Simulation summary

Crystal  Space group  Theory  Remark  Formation energy [eV/atom]
palladium platinum nickel telluride (PdPtNiTe₆)  P312  MS-B86bl  doubtful: it includes the strain energy of another functional's geometry  -0.37
Fe5Co4Si3  Imm2  DFT-PBEsol  -  -0.42
C₆Cl₄S₄  P2₁/c  r2SCAN+rVV10  -  0.11
La-Pt-Pd compound La₃Pt₇Pd₂  R-3m  SG4  -  -0.90
InAl2N2Sb  P3m1  hybrid DFT (HSE06)  doubtful: it includes the strain energy of another functional's geometry  -0.18
WV2S4Se2  P-6m2  r2SCAN+D3(BJ)  -  -0.92
hafnium zirconium tin selenide (Hf₂ZrSn₂Se₁₀)  P-3m1  DFT (r2SCAN)  doubtful: it includes the strain energy of another functional's geometry  -1.11
MgCo₂AsP  Cm  hybrid DFT (HSE06)  doubtful: it includes the strain energy of another functional's geometry  -0.24
Sc5Hf3C8  R-3m  r2SCAN+rVV10  doubtful: it includes the strain energy of another functional's geometry  -0.69
indium tantalum oxide (InTaO₄)  C2  DFT (r2SCAN)  -  -2.62
Co-Ni-Pt compound Co₅Ni₃Pt₂  Amm2  SevenNet-l3i5 (machine-learned potential)  -  0.00
C4O2S4  P21/c  MACE-MPA-0+D3(BJ) (machine-learned potential)  -  -0.28
yttrium scandium gallium oxide (Y₅ScGa₂O₂)  Amm2  hybrid DFT (HSE06)  -  -1.53
platinum germanide (Pt₇Ge)  Fm-3m  PET-OMAD-S (machine-learned potential)  -  -0.15
Ru-Co compound RuCo₇  P-6m2  DFT (r2SCAN)  -  0.08
Ga₅AlN₂P₄  P3m1  DFT (r2SCAN)  -  -0.38